Computed values

TiNiSi2 in P4/nmm | GGA-PBEsol | density of states N(E) averaged over approximately EF ± 0.2 eV 0.699 states/eV per atom | shear modulus (VRH average) 98.39 GPa | VRH Young's modulus 241.6 GPa | single-crystal elastic constant C11 266.2 GPa | single-crystal elastic constant C12 116.1 GPa | single-crystal elastic constant C13 91.44 GPa
Pb2Se3S in Fmm2 | r²SCAN | calculated density 7.154 g/cm^3 | mean NN distance 2.587 angstrom | cell length a 7.742 angstrom | b lattice parameter 9.050 angstrom | c lattice constant 9.054 angstrom | mean nearest-neighbour distance of Se 2.326 angstrom
Y2In2Se5S in Cm | r2SCAN+D3(BJ) | E_form -1.43 eV per atom
YNi3Mn2 in P6/mmm | GGA-PBEsol | net magnetic moment μ 1.22 Bohr magnetons per atom
Ag4Zn2InGa in Cmmm | HSE | average volume per atom 17.4 Å³/atom
ZnZr3Ti2 in P4/mmm | r²SCAN | average volume per atom 19.8 Å³/atom
Ag4Au4Ge in I4/mmm | BLYP (remark: doubtful: it includes the strain energy of another functional's geometry) | E_form 0.11 eV per atom
Pb2SnGeP4 in I-4 | GGA-PBEsol | wavenumber of the lowest-lying optical phonon at the Brillouin zone centre (negative if imaginary) 36.78 1/cm
Ta2MoN3 in R32, uniaxial [0001] strain of +1% | r²SCAN | avg. transverse strain εT -0.236 %
Ti2RhPtSi2 in P-6m2 | DFT-LDA | density of states N(E) averaged over approximately EF ± 0.2 eV 0.612 states/eV per atom
Cs2PdO2 in Cmc2_1 | r2SCAN0 | calculated E_gap 3.53 eV
Ni5Ag in Cmmm, cell parameters taken from Ni5In | r²SCAN | net magnetic moment μ 0.58 Bohr magnetons per atom